Calculated properties

ZrNbN₂ in P6₃mc, neutral Zr_Nb defect, 32-atom cell, from the pure elements
functional: HSE06 hybrid DFT
remark: doubtful: it includes the strain energy of another functional's geometry
formation energy: -1.6 eV

CoIrF₆ in R3̄, Sb_Co defect, 1 in 4
functional: r2SCAN meta-GGA
remark: doubtful
substitution energy: 0.2 eV

BaCrS₂ in P4/nmm, (100) surface plane, 9.1 Å film
functional: DFT (PBEsol)
magnetic moment: 1.0 μB/atom

CoSBr in C2/m, 2D sheet, 1 layer
functional: r²SCAN+rVV10
electron affinity: 4.8 eV

Bi3SbS2Se2Te2 in Pm
functional: PET-OMat-S+D3(BJ) (machine-learned potential)
formation energy: -0.3 eV/atom

Ir₈In in I4/mmm, (110) surface plane, 11.6 Å film
functional: r²SCAN+SOC
work function: 5.5 eV

Ba8CuGa2 in C2/m, (110) surface, 10.8 Å film
functional: DFT-LDA
density of states within about 0.2 eV of the Fermi level: 0.921 states/eV per atom

Y₂VAsO₈ in I4̄m2, (100) surface plane, 10.6 Å film
functional: EV93
electron affinity: 3.5 eV

Sr₃Pd₂Sn₃ in C2/m
functional: PET-MAD-S 1.6 (machine-learned potential)
lowest optical phonon at the zone centre (negative if imaginary): -26.43 cm⁻¹

VSnS₃Se in Ima2
functional: HSE06 hybrid DFT
calculated band gap: 0.0 eV

Ba₂Sr₈Mg in C2/m
functional: r2SCAN meta-GGA
lattice constant a: 19.91 Å
lattice constant b: 6.578 Å
lattice constant c: 10.16 Å
density: 2.790 g/cm³
mean distance to the nearest neighbour: 3.931 Å
β of the conventional cell: 116.5 °

Ti₂Ag in I4/mmm, Na_Ag defect, 11.1% Na
functional: r²SCAN+SOC
density of states within about 0.4 eV of the Fermi level: 0.787 states/eV per atom

RuIr₃ in Pm3̄m, (111) surface plane, 4.4 Å film
functional: HSE06 hybrid DFT
remark: doubtful
density of states within about 0.2 eV of the Fermi level: 1.142 states/eV per atom

CsCuS in Cmcm, (100) surface, 10.5 Å film
functional: DFT (PBEsol)
electron affinity: 1.1 eV

Gd3YO6 in R-3
functional: PBEsol+SOC
remark: doubtful
largest spin moment on one atom: 6.739 μB
largest orbital moment on one atom, in size: 0.016 μB

SrCo₄Ge₆ in I4̄2m, (001) surface plane, 12.8 Å film
functional: DFT (PBEsol)
density of states within about 0.2 eV of the Fermi level: 0.526 states/eV per atom

Ba₄CaAl₅Sn in P6̄m2
functional: HSE06 hybrid DFT
remark: doubtful
density of states within about 0.4 eV of the Fermi level: 0.245 states/eV per atom

Au₄Cu₄Ge in I4/mmm, (001) surface plane, 5.7 Å film
functional: HISS
remark: doubtful: it includes the strain energy of another functional's geometry
surface energy: 1.0 J/m2

MgMo₄Ir₅ in P4/mmm, (110) surface plane, 7.8 Å film
functional: DFT-LDA
work function: 4.6 eV

HfNb₃WC₅ in R3m, Ti_W defect, 1 in 4
functional: DFT (PBEsol)
substitution energy: -2.6 eV

In₂Al₂P₃As in Fmm2, Te_As defect, 1 in 4
functional: r2SCAN meta-GGA
lattice constant a: 8.093 Å
lattice constant b: 8.156 Å
lattice constant c: 11.61 Å
mean distance from the doped site to its 4 nearest neighbours: 2.785 Å
change in volume per atom: 1.658 %

Pb₂SeTe in P4/nmm
functional: vdW-DF-cx
volume: 31 Å³/atom

Nb₅WC₃ in P3m1, Ta_W defect, 1 in 4
functional: DFT (PBEsol)
substitution energy: -0.8 eV

Ir₂RhGa₆ in P3̄m1
functional: WC
density of states within about 0.4 eV of the Fermi level: 0.422 states/eV per atom

PdSn, (110) slab, about 10 Å thick, with Si for the outermost Sn
functional: DFT (PBEsol)
mean distance to the nearest neighbour: 2.538 Å
height between the outermost atoms: 8.118 Å
distance from a replaced site to the nearest atom of the rest of the film: 2.323 Å

Mg₄Au₃Ga in P4/mmm, (110) surface plane, 11.6 Å film
functional: OFR2
work function: 4.0 eV

WTiSi₂C₄ in P3m1, (112̄0) surface plane, 4.7 Å film
functional: N12
work function: 4.1 eV

Rh₄PtAl₅ in P4/mmm, (110) surface plane, 4.2 Å film
functional: HISS
calculated band gap: 0.0 eV

CdZn₄Se₃Te₂ in Imm2, (010) surface plane, 8.4 Å film
functional: HSE06 hybrid DFT
calculated smallest direct gap: 2.128 eV

CoNi2Sb in P4/mmm, Sn substituting for Sb, 12.5% Sn
functional: HSE06 hybrid DFT
density of states within about 0.4 eV of the Fermi level: 0.511 states/eV per atom

UMn₄P₂ in P4₂/mnm, (001) surface plane, 7.1 Å film
functional: PBEsol+SOC
remark: doubtful
surface energy: 2.8 J/m2

La2GaAl7 in P-4m2
functional: HSE06 hybrid DFT
density of states within about 0.4 eV of the Fermi level: 0.386 states/eV per atom